First-principles data

Crystal & Method & Hole effective mass (harmonic mean over directions) [m_e] \\
\hline
α-lithia & PBEsol & 1.339 \\